Mg₂Ni₂Si₃ (space group C2/m, no. 12); r²SCAN; shortest bond length from Mg to its first coordination sphere: 2.559 Å; distance from magnesium to the furthest atom in its first coordination sphere: 3.066 Å